DFT results

the transition state of the gas-phase oxidative addition Ru(dmbd)(CO)2 + SiH2Cl2 → Ru(SiH2Cl)(dmbd)Cl(CO)2 (singlet path; dmbd: 2,3-dimethylbutadiene) was studied in ωB97X-D3(BJ), where its abs(ν_imag) equals 189 cm^-1 and its sum of Hirshfeld atomic charges Σq over the fragment from reactant 1 equals 0.09 e.